Simulation summary

compound; space group; functional; remark; result
Mg2MnRuN4; P2/m; r²SCAN; -; "maximum local moment m_max 2.74 μB; magnetization 0.00 T; absolute spin polarisation at the Fermi level 0.00 %; energy change from FM to the most stable non-FM ordering -56 meV per magnetic atom"
OsCr₂CsO₆; P312; r²SCAN+U; the magnetic order is undecided; "maximum local moment m_max 2.43 μB; magnetization 0.21 T; energy change from FM to the most stable non-FM ordering -46 meV per magnetic atom"